First-principles data

Formula  Symmetry  System  Functional  Result
As2SeSBr2  Pm  -  PET-OMat-S+D3(BJ) (machine-learned potential)  ΔE_f -0.4 eV atom⁻¹
thoreaulite (SnTa₂O₆)  -  -4.5% biaxial strain in the (010) plane  PBEsol  hole eff. mass (directional harmonic avg.) 0.913 m_0; ΔE vs. the undeformed cell 33.08 meV per atom; avg. in-plane stress (+ = tension) -9.402 GPa